Computed values

Q: What does DD-r²SCAN give for Cr on Si's site in beta-Si3N4 (P63/m) (net spin 1 μB at charge +1 and 2 μB at charge 0) (remark: such values missed their lab check)?
A: The emission FWHM at 0 K for electron capture in charge state +1 is 0.63 eV.

Task: estimate the r2SCAN result for Pd on Hf's site in monoclinic HfO2 (P21/c) (net spin 0 μB at charge 0 and 1 μB at charge -1) (remark: the host also self-traps holes; such values missed their lab check).
Answer: 0 K emission peak width (FWHM) for capture of a VBM hole by the -1 charge state 0.51 eV

Q: What does HSE06 give for Ir on Si's site in 4H-SiC (P63mc) (on the hexagonal site of Si, net spin 1 μB at charge 0 and 2 μB at charge -1) (remark: such values missed their lab check)?
A: The emission FWHM at 0 K for electron capture in charge state 0 is 0.35 eV and the 0 K emission peak width (FWHM) for capture of a VBM hole by the -1 charge state is 0.35 eV.

Task: estimate the HISS result for Fe on Si's site in diamond cubic Si (Fd-3m) (net spin 4 μB at charge 0 and 5 μB at charge -1) (remark: the spin is unsure; such values missed their lab check).
Answer: emission FWHM at 0 K for electron capture in charge state 0 0.11 eV and 0 K emission peak width (FWHM) for capture of a VBM hole by the -1 charge state 0.11 eV